Crystal  Symmetry  Functional  Result
C<sub>4</sub>N<sub>4</sub>Ti<sub>3</sub>V<sub>2</sub>Zr<sub>3</sub>  P2/m, #10  PBE  mean Ti–neighbor distance (6 nearest neighbors) 2.214 Å; mean Zr–neighbor distance (6 nearest neighbors) 2.234 Å
HfSSe<sub>3</sub>Ti  C2/m, #12  r2SCAN+D3(BJ)  mean Ti–neighbor distance (6 nearest neighbors) 2.565 Å
ZnTiO3  C2/m  PBE  mean Ti–neighbor distance (6 nearest neighbors) 1.987 Å
zirconium hafnium titanium nitride ZrHfTi<sub>2</sub>N<sub>4</sub>  C2/m, #12  PBEsol  mean Ti–neighbor distance (6 nearest neighbors) 2.152 Å; mean Hf–neighbor distance (6 nearest neighbors) 2.210 Å
HfTiZr3N5  Imm2  PBEsol  mean Ti–neighbor distance (6 nearest neighbors) 2.202 Å
zirconium titanium nitride ZrTi<sub>2</sub>N<sub>3</sub>  Immm, #71  PBE  mean Ti–neighbor distance (6 nearest neighbors) 2.174 Å
Hf2TiSnO8  P2  PBE  mean Ti–neighbor distance (6 nearest neighbors) 1.999 Å; mean Sn–neighbor distance (6 nearest neighbors) 2.083 Å
zirconium titanium carbide ZrTi<sub>2</sub>C<sub>3</sub>  Immm, #71  PBE  mean Ti–neighbor distance (6 nearest neighbors) 2.220 Å
magnesium titanium tin oxide Mg<sub>2</sub>TiSn<sub>3</sub>O<sub>10</sub>  Cm, #8  LDA  mean Ti–neighbor distance (6 nearest neighbors) 1.984 Å; mean Sn–neighbor distance (6 nearest neighbors) 2.059 Å
Ti2Sn3Se10  C2/m  r2SCAN+D3(BJ)  mean Ti–neighbor distance (6 nearest neighbors) 2.589 Å
BST50  Cm, #8  PBEsol  mean Ti–neighbor distance (6 nearest neighbors) 1.972 Å
GeHf<sub>2</sub>O<sub>8</sub>Ti  P2, #3  PBE  mean Ti–neighbor distance (6 nearest neighbors) 1.992 Å; mean Ge–neighbor distance (6 nearest neighbors) 1.941 Å